Calculated properties

Within r2SCAN meta-GGA, a (0 1 0) slab of IrRh2In3 (Cmmm, No. 65) (19.7 Å film) is found to have a DOS near EF (about ±0.2 eV) of 0.419 states/eV per atom.